DFT results

formula, system, method, WF [eV]
Br4 Co1 Ni1, atomically thin sheet, DFT-PBEsol, 5.7